- ordered PtAl1.5Ga0.5 (#224): DFT-r2SCAN highest zone-center phonon frequency of the computed cell 312.0 cm⁻¹, E_mix (ref. PtGa2 and PtAl2, both Fm-3m) -2.546 meV atom⁻¹
- BaCaTiNbO6 (P4mm): MACE-MPA-0 (machine-learned potential) highest zone-center phonon frequency of the computed cell 585.6 cm⁻¹
- ordered Si0.375Ge0.625 (#215): PET-MAD-S 1.6 (machine-learned potential) highest zone-center phonon frequency of the computed cell 399.5 cm⁻¹, ΔE_mix vs. Fd-3m Ge and Fd-3m Si 5.304 meV atom⁻¹
- WC-type tantalum(IV) carbide: PET-MAD-S 1.6 (machine-learned potential) highest zone-center phonon frequency of the computed cell 557.5 cm⁻¹